First-principles data

binary-encounter-Bethe (BEB) theory on Hartree-Fock orbitals with an ωB97M-V threshold gives gaseous HfCl2(NH2)2 (name: diamidodichlorohafnium) (remark: not checked against measurements; Hartree-Fock's electronic state may differ from DFT's) a rate coefficient for ionization by electron impact (Maxwell–Boltzmann distribution, k_BT_e = 2 eV) of 2.8e-16 m³/s, a rate coefficient for ionization by electron impact (Maxwell–Boltzmann distribution, k_BT_e = 3 eV) of 2.6e-15 m³/s, a rate coefficient for ionization by electron impact (Maxwell–Boltzmann distribution, k_BT_e = 5 eV) of 1.9e-14 m³/s and a rate coefficient for ionization by electron impact (Maxwell–Boltzmann distribution, k_BT_e = 10 eV) of 1e-13 m³/s.
binary-encounter-Bethe (BEB) theory on Hartree-Fock orbitals with an ωB97M-V threshold gives gaseous SnCl(OH)2 (name: chlorodihydroxotin) (remark: not checked against measurements) a rate coefficient for ionization by electron impact (Maxwell–Boltzmann distribution, k_BT_e = 2 eV) of 1.8e-16 m³/s, a rate coefficient for ionization by electron impact (Maxwell–Boltzmann distribution, k_BT_e = 3 eV) of 1.6e-15 m³/s, a rate coefficient for ionization by electron impact (Maxwell–Boltzmann distribution, k_BT_e = 5 eV) of 1.1e-14 m³/s and a rate coefficient for ionization by electron impact (Maxwell–Boltzmann distribution, k_BT_e = 10 eV) of 6.3e-14 m³/s.
binary-encounter-Bethe (BEB) theory on Hartree-Fock orbitals with an ωB97M-V threshold gives gaseous SiHMeCl (name: chlorohydrido(methyl)silicon) (remark: not checked against measurements) a rate coefficient for ionization by electron impact (Maxwell–Boltzmann distribution, k_BT_e = 2 eV) of 3.6e-16 m³/s, a rate coefficient for ionization by electron impact (Maxwell–Boltzmann distribution, k_BT_e = 3 eV) of 2.4e-15 m³/s, a rate coefficient for ionization by electron impact (Maxwell–Boltzmann distribution, k_BT_e = 5 eV) of 1.4e-14 m³/s and a rate coefficient for ionization by electron impact (Maxwell–Boltzmann distribution, k_BT_e = 10 eV) of 7.2e-14 m³/s.
binary-encounter-Bethe (BEB) theory on Hartree-Fock orbitals with an ωB97M-V threshold gives gaseous LaH (name: lanthanum monohydride) (remark: not checked against measurements; its ionization threshold is unsure; Hartree-Fock's electronic state may differ from DFT's; spin-contaminated) a rate coefficient for ionization by electron impact (Maxwell–Boltzmann distribution, k_BT_e = 2 eV) of 5.3e-15 m³/s, a rate coefficient for ionization by electron impact (Maxwell–Boltzmann distribution, k_BT_e = 3 eV) of 1.8e-14 m³/s, a rate coefficient for ionization by electron impact (Maxwell–Boltzmann distribution, k_BT_e = 5 eV) of 5.2e-14 m³/s and a rate coefficient for ionization by electron impact (Maxwell–Boltzmann distribution, k_BT_e = 10 eV) of 1.3e-13 m³/s.
binary-encounter-Bethe (BEB) theory on Hartree-Fock orbitals with an ωB97M-V threshold predicts that gaseous CrH (name: chromium monohydride) (remark: not checked against measurements; Hartree-Fock's electronic state may differ from DFT's) has a rate coefficient for ionization by electron impact (Maxwell–Boltzmann distribution, k_BT_e = 2 eV) of 4.7e-16 m³/s, a rate coefficient for ionization by electron impact (Maxwell–Boltzmann distribution, k_BT_e = 3 eV) of 2.6e-15 m³/s, a rate coefficient for ionization by electron impact (Maxwell–Boltzmann distribution, k_BT_e = 5 eV) of 1.2e-14 m³/s and a rate coefficient for ionization by electron impact (Maxwell–Boltzmann distribution, k_BT_e = 10 eV) of 4.4e-14 m³/s.
binary-encounter-Bethe (BEB) theory on Hartree-Fock orbitals with an ωB97M-V threshold gives gaseous C2F3I (name: trifluoroiodoethylene) (remark: not checked against measurements) a rate coefficient for ionization by electron impact (Maxwell–Boltzmann distribution, k_BT_e = 2 eV) of 2.8e-16 m³/s, a rate coefficient for ionization by electron impact (Maxwell–Boltzmann distribution, k_BT_e = 3 eV) of 2.1e-15 m³/s, a rate coefficient for ionization by electron impact (Maxwell–Boltzmann distribution, k_BT_e = 5 eV) of 1.3e-14 m³/s and a rate coefficient for ionization by electron impact (Maxwell–Boltzmann distribution, k_BT_e = 10 eV) of 6.5e-14 m³/s.
binary-encounter-Bethe (BEB) theory on Hartree-Fock orbitals with an ωB97M-V threshold predicts that gaseous InMe(OH2) (name: aqua(methyl)indium) (remark: not checked against measurements) has a rate coefficient for ionization by electron impact (Maxwell–Boltzmann distribution, k_BT_e = 2 eV) of 1.1e-15 m³/s, a rate coefficient for ionization by electron impact (Maxwell–Boltzmann distribution, k_BT_e = 3 eV) of 5.3e-15 m³/s, a rate coefficient for ionization by electron impact (Maxwell–Boltzmann distribution, k_BT_e = 5 eV) of 2.3e-14 m³/s and a rate coefficient for ionization by electron impact (Maxwell–Boltzmann distribution, k_BT_e = 10 eV) of 8.7e-14 m³/s.
binary-encounter-Bethe (BEB) theory on Hartree-Fock orbitals with an ωB97M-V threshold gives gaseous SiEtF3 (name: ethyltrifluorosilane) (remark: not checked against measurements) a rate coefficient for ionization by electron impact (Maxwell–Boltzmann distribution, k_BT_e = 2 eV) of 5e-17 m³/s, a rate coefficient for ionization by electron impact (Maxwell–Boltzmann distribution, k_BT_e = 3 eV) of 6.5e-16 m³/s, a rate coefficient for ionization by electron impact (Maxwell–Boltzmann distribution, k_BT_e = 5 eV) of 6.3e-15 m³/s and a rate coefficient for ionization by electron impact (Maxwell–Boltzmann distribution, k_BT_e = 10 eV) of 4.6e-14 m³/s.
binary-encounter-Bethe (BEB) theory on Hartree-Fock orbitals with an ωB97M-V threshold predicts that gaseous InHCl (name: chlorohydridoindium) (remark: not checked against measurements) has a rate coefficient for ionization by electron impact (Maxwell–Boltzmann distribution, k_BT_e = 2 eV) of 3.4e-16 m³/s, a rate coefficient for ionization by electron impact (Maxwell–Boltzmann distribution, k_BT_e = 3 eV) of 2.4e-15 m³/s, a rate coefficient for ionization by electron impact (Maxwell–Boltzmann distribution, k_BT_e = 5 eV) of 1.4e-14 m³/s and a rate coefficient for ionization by electron impact (Maxwell–Boltzmann distribution, k_BT_e = 10 eV) of 6.2e-14 m³/s.
binary-encounter-Bethe (BEB) theory on Hartree-Fock orbitals with an ωB97M-V threshold gives gaseous In(NCO)3 (name: tris(isocyanato)indium) (remark: not checked against measurements) a rate coefficient for ionization by electron impact (Maxwell–Boltzmann distribution, k_BT_e = 2 eV) of 1.4e-16 m³/s, a rate coefficient for ionization by electron impact (Maxwell–Boltzmann distribution, k_BT_e = 3 eV) of 1.5e-15 m³/s, a rate coefficient for ionization by electron impact (Maxwell–Boltzmann distribution, k_BT_e = 5 eV) of 1.2e-14 m³/s and a rate coefficient for ionization by electron impact (Maxwell–Boltzmann distribution, k_BT_e = 10 eV) of 7.6e-14 m³/s.
binary-encounter-Bethe (BEB) theory on Hartree-Fock orbitals with an ωB97M-V threshold gives gaseous La(iPr-fmd) (name: (N,N'-diisopropylformamidinato)lanthanum) (remark: not checked against measurements; Hartree-Fock's electronic state may differ from DFT's; a ground state's spin is unsure) a rate coefficient for ionization by electron impact (Maxwell–Boltzmann distribution, k_BT_e = 2 eV) of 1.2e-14 m³/s, a rate coefficient for ionization by electron impact (Maxwell–Boltzmann distribution, k_BT_e = 3 eV) of 3.6e-14 m³/s, a rate coefficient for ionization by electron impact (Maxwell–Boltzmann distribution, k_BT_e = 5 eV) of 1e-13 m³/s and a rate coefficient for ionization by electron impact (Maxwell–Boltzmann distribution, k_BT_e = 10 eV) of 3e-13 m³/s.
binary-encounter-Bethe (BEB) theory on Hartree-Fock orbitals with an ωB97M-V threshold predicts that gaseous RhMe (name: methylrhodium) (remark: not checked against measurements; Hartree-Fock's electronic state may differ from DFT's; a ground state's spin is unsure) has a rate coefficient for ionization by electron impact (Maxwell–Boltzmann distribution, k_BT_e = 2 eV) of 5.2e-16 m³/s, a rate coefficient for ionization by electron impact (Maxwell–Boltzmann distribution, k_BT_e = 3 eV) of 3.2e-15 m³/s, a rate coefficient for ionization by electron impact (Maxwell–Boltzmann distribution, k_BT_e = 5 eV) of 1.7e-14 m³/s and a rate coefficient for ionization by electron impact (Maxwell–Boltzmann distribution, k_BT_e = 10 eV) of 7.5e-14 m³/s.
binary-encounter-Bethe (BEB) theory on Hartree-Fock orbitals with an ωB97M-V threshold gives gaseous GeCl(OH)2 (name: chlorodihydroxogermanium) (remark: not checked against measurements) a rate coefficient for ionization by electron impact (Maxwell–Boltzmann distribution, k_BT_e = 2 eV) of 1.6e-16 m³/s, a rate coefficient for ionization by electron impact (Maxwell–Boltzmann distribution, k_BT_e = 3 eV) of 1.4e-15 m³/s, a rate coefficient for ionization by electron impact (Maxwell–Boltzmann distribution, k_BT_e = 5 eV) of 1e-14 m³/s and a rate coefficient for ionization by electron impact (Maxwell–Boltzmann distribution, k_BT_e = 10 eV) of 5.7e-14 m³/s.
binary-encounter-Bethe (BEB) theory on Hartree-Fock orbitals with an ωB97M-V threshold predicts that gaseous ScCl2 (name: scandium dichloride) (remark: not checked against measurements; Hartree-Fock's electronic state may differ from DFT's) has a rate coefficient for ionization by electron impact (Maxwell–Boltzmann distribution, k_BT_e = 2 eV) of 3.4e-16 m³/s, a rate coefficient for ionization by electron impact (Maxwell–Boltzmann distribution, k_BT_e = 3 eV) of 2.6e-15 m³/s, a rate coefficient for ionization by electron impact (Maxwell–Boltzmann distribution, k_BT_e = 5 eV) of 1.7e-14 m³/s and a rate coefficient for ionization by electron impact (Maxwell–Boltzmann distribution, k_BT_e = 10 eV) of 8.1e-14 m³/s.
binary-encounter-Bethe (BEB) theory on Hartree-Fock orbitals with an ωB97M-V threshold gives gaseous W(CO)4(OH2) (name: aquatetracarbonyltungsten) (remark: not checked against measurements; Hartree-Fock's electronic state may differ from DFT's) a rate coefficient for ionization by electron impact (Maxwell–Boltzmann distribution, k_BT_e = 2 eV) of 1.3e-15 m³/s, a rate coefficient for ionization by electron impact (Maxwell–Boltzmann distribution, k_BT_e = 3 eV) of 6.8e-15 m³/s, a rate coefficient for ionization by electron impact (Maxwell–Boltzmann distribution, k_BT_e = 5 eV) of 3.1e-14 m³/s and a rate coefficient for ionization by electron impact (Maxwell–Boltzmann distribution, k_BT_e = 10 eV) of 1.3e-13 m³/s.
binary-encounter-Bethe (BEB) theory on Hartree-Fock orbitals with an ωB97M-V threshold gives gaseous MnO(OH) (name: hydroxooxomanganese) (remark: not checked against measurements; its ionization threshold is unsure; Hartree-Fock's electronic state may differ from DFT's; spin-contaminated) a rate coefficient for ionization by electron impact (Maxwell–Boltzmann distribution, k_BT_e = 2 eV) of 8e-17 m³/s, a rate coefficient for ionization by electron impact (Maxwell–Boltzmann distribution, k_BT_e = 3 eV) of 7.8e-16 m³/s, a rate coefficient for ionization by electron impact (Maxwell–Boltzmann distribution, k_BT_e = 5 eV) of 5.9e-15 m³/s and a rate coefficient for ionization by electron impact (Maxwell–Boltzmann distribution, k_BT_e = 10 eV) of 3.5e-14 m³/s.
binary-encounter-Bethe (BEB) theory on Hartree-Fock orbitals with an ωB97M-V threshold gives gaseous SnH(SiH3) (name: hydrido(silyl)tin) (remark: not checked against measurements) a rate coefficient for ionization by electron impact (Maxwell–Boltzmann distribution, k_BT_e = 2 eV) of 7.7e-16 m³/s, a rate coefficient for ionization by electron impact (Maxwell–Boltzmann distribution, k_BT_e = 3 eV) of 4.7e-15 m³/s, a rate coefficient for ionization by electron impact (Maxwell–Boltzmann distribution, k_BT_e = 5 eV) of 2.3e-14 m³/s and a rate coefficient for ionization by electron impact (Maxwell–Boltzmann distribution, k_BT_e = 10 eV) of 9.4e-14 m³/s.
binary-encounter-Bethe (BEB) theory on Hartree-Fock orbitals with an ωB97M-V threshold predicts that gaseous ScCl2(NHMe) (name: dichloro(methylamido)scandium) (remark: not checked against measurements; Hartree-Fock's electronic state may differ from DFT's) has a rate coefficient for ionization by electron impact (Maxwell–Boltzmann distribution, k_BT_e = 2 eV) of 3.1e-16 m³/s, a rate coefficient for ionization by electron impact (Maxwell–Boltzmann distribution, k_BT_e = 3 eV) of 2.8e-15 m³/s, a rate coefficient for ionization by electron impact (Maxwell–Boltzmann distribution, k_BT_e = 5 eV) of 1.9e-14 m³/s and a rate coefficient for ionization by electron impact (Maxwell–Boltzmann distribution, k_BT_e = 10 eV) of 1e-13 m³/s.
binary-encounter-Bethe (BEB) theory on Hartree-Fock orbitals with an ωB97M-V threshold predicts that gaseous GeCl2I2 (name: dichlorodiiodogermane) (remark: not checked against measurements) has a rate coefficient for ionization by electron impact (Maxwell–Boltzmann distribution, k_BT_e = 2 eV) of 5.5e-16 m³/s, a rate coefficient for ionization by electron impact (Maxwell–Boltzmann distribution, k_BT_e = 3 eV) of 4.7e-15 m³/s, a rate coefficient for ionization by electron impact (Maxwell–Boltzmann distribution, k_BT_e = 5 eV) of 3e-14 m³/s and a rate coefficient for ionization by electron impact (Maxwell–Boltzmann distribution, k_BT_e = 10 eV) of 1.5e-13 m³/s.
binary-encounter-Bethe (BEB) theory on Hartree-Fock orbitals with an ωB97M-V threshold gives gaseous GeClBr (name: bromochlorogermylene) (remark: not checked against measurements) a rate coefficient for ionization by electron impact (Maxwell–Boltzmann distribution, k_BT_e = 2 eV) of 3e-16 m³/s, a rate coefficient for ionization by electron impact (Maxwell–Boltzmann distribution, k_BT_e = 3 eV) of 2.6e-15 m³/s, a rate coefficient for ionization by electron impact (Maxwell–Boltzmann distribution, k_BT_e = 5 eV) of 1.7e-14 m³/s and a rate coefficient for ionization by electron impact (Maxwell–Boltzmann distribution, k_BT_e = 10 eV) of 8.3e-14 m³/s.
binary-encounter-Bethe (BEB) theory on Hartree-Fock orbitals with an ωB97M-V threshold predicts that gaseous AlMe3(NCMe) (name: (acetonitrile)trimethylaluminium) (remark: not checked against measurements) has a rate coefficient for ionization by electron impact (Maxwell–Boltzmann distribution, k_BT_e = 2 eV) of 7.5e-16 m³/s, a rate coefficient for ionization by electron impact (Maxwell–Boltzmann distribution, k_BT_e = 3 eV) of 5.1e-15 m³/s, a rate coefficient for ionization by electron impact (Maxwell–Boltzmann distribution, k_BT_e = 5 eV) of 2.9e-14 m³/s and a rate coefficient for ionization by electron impact (Maxwell–Boltzmann distribution, k_BT_e = 10 eV) of 1.4e-13 m³/s.
binary-encounter-Bethe (BEB) theory on Hartree-Fock orbitals with an ωB97M-V threshold gives gaseous MoCl3(OMe) (name: trichloro(methoxo)molybdenum) (remark: not checked against measurements; Hartree-Fock's electronic state may differ from DFT's) a rate coefficient for ionization by electron impact (Maxwell–Boltzmann distribution, k_BT_e = 2 eV) of 2.7e-16 m³/s, a rate coefficient for ionization by electron impact (Maxwell–Boltzmann distribution, k_BT_e = 3 eV) of 2.5e-15 m³/s, a rate coefficient for ionization by electron impact (Maxwell–Boltzmann distribution, k_BT_e = 5 eV) of 1.9e-14 m³/s and a rate coefficient for ionization by electron impact (Maxwell–Boltzmann distribution, k_BT_e = 10 eV) of 1.1e-13 m³/s.
binary-encounter-Bethe (BEB) theory on Hartree-Fock orbitals with an ωB97M-V threshold predicts that gaseous InMe2(iPr) (name: isopropyldimethylindium) (remark: not checked against measurements) has a rate coefficient for ionization by electron impact (Maxwell–Boltzmann distribution, k_BT_e = 2 eV) of 6e-16 m³/s, a rate coefficient for ionization by electron impact (Maxwell–Boltzmann distribution, k_BT_e = 3 eV) of 4.2e-15 m³/s, a rate coefficient for ionization by electron impact (Maxwell–Boltzmann distribution, k_BT_e = 5 eV) of 2.5e-14 m³/s and a rate coefficient for ionization by electron impact (Maxwell–Boltzmann distribution, k_BT_e = 10 eV) of 1.3e-13 m³/s.
binary-encounter-Bethe (BEB) theory on Hartree-Fock orbitals with an ωB97M-V threshold predicts that gaseous InMe(NHtBu) (name: (tert-butylamido)(methyl)indium) (remark: not checked against measurements) has a rate coefficient for ionization by electron impact (Maxwell–Boltzmann distribution, k_BT_e = 2 eV) of 9.1e-16 m³/s, a rate coefficient for ionization by electron impact (Maxwell–Boltzmann distribution, k_BT_e = 3 eV) of 5.3e-15 m³/s, a rate coefficient for ionization by electron impact (Maxwell–Boltzmann distribution, k_BT_e = 5 eV) of 2.9e-14 m³/s and a rate coefficient for ionization by electron impact (Maxwell–Boltzmann distribution, k_BT_e = 10 eV) of 1.4e-13 m³/s.